Compound	Symmetry	System	Method	Remark	Theoretical band-gap energy [eV]	experiment
Hf6CNO	P312	uniaxial [1-100] strain of -4.5%, laterally clamped	HSE06	-	0.00	-
AlBNP	Pmc21	+3% biaxial strain in (001), no Poisson relaxation	HSE06	-	1.34	-
Mg2NiO3	Immm	-1.5% uniaxial strain along [100], other dimensions held	r2SCAN+rVV10	-	2.99	-
Ba2AgAuO4	C2/m	+3.38% shear strain between [100] and [001]	HSE06	-	2.14	-
K2NaIrH6	Fm-3m	-1.6% biaxial strain in the (110) plane	LDA	-	2.45	-
SrTiIrGa	F-43m	-	PBEsol+DMFT	-	0.38	-
SrLi2PtPb	I4mm	-	HSE06	-	0.00	-
YHfPt4Si2	P-6m2	-	HSE06	-	0.00	-
Be2Si2P3As	C2	-	HSE06	-	1.65	-
MgGe2S2Se	Immm	-	HSE06	-	1.06	-
Mg3HgS3Te	Pmm2	-	HSE06	-	1.55	-
Co2AsPO8	P-1	-	PBEsol0	-	4.90	-
La4CuGa	P4/mmm	-	HSE03	doubtful: it relaxed to a cell whose proportions differ from the given one's by over 8%	0.00	-
MgGa2Se3Te	P1	+1.5% uniaxial strain along [010], other dimensions held	r2SCAN	-	2.16	-
Sr2Zr3O8	C2/m	-	EV93	-	4.18	-
SiGe3O8	P-4	-	LDA	-	3.96	-
Al7As2Sb5	R3m	-	HISS+SOC	-	1.19	-
ZnSe	P3m1	-	HSE06	-	2.46	ZnSe (zincblende, F-43m): band gap 2.7 eV (298 K)
Ag2PbSe2Te	Cmc21	-	HSE06	-	0.00	-
Sr2Mg3AsP7	Cm	-	DSH	-	1.61	-
HgZn3Se2Te2	P3m1	-1.5% uniaxial strain along [11-20]	PBEsol	-	0.00	-
CrGa2S4	P-3m1	biaxial ε∥ = -0.75%, (0001) plane	HSE06	-	0.00	-
K2PbGeBr6	R3	-	DD-RSH-CAM	-	3.75	-
TiNbGe2Si2	F222	-	HSE06	-	0.00	-
InAl4P4As	R3m	-1% strain applied along the [1-100] axis	HSE06	-	1.79	-
Mg2ZnCd2O5	Imm2	-	PBEsol	-	0.65	-
BaAu3Ga2	P6/mmm	using the BaPd3Ga2 cell parameters	AM05	-	0.00	-
Li3ScAs2	P-3m1	using the Li3YAs2 cell parameters	r2SCAN+rVV10	-	0.19	-
Rb2Na3LiH6	C2	-	DD-RSH-CAM+SOC	-	5.49	-
Co3PtSi4	R3	on the lattice of Co3NiSi4	HSEsol	-	0.00	-
HgZn3Se4	P3m1	using the HgZn3S4 cell parameters	r2SCAN+SOC	-	1.00	-
rhombohedral BaTiO3	R3m	at 8 GPa	GW (G0W0 from PBE)	-	3.32	BaTiO3 (P4mm): band gap 3.3 eV (n-type)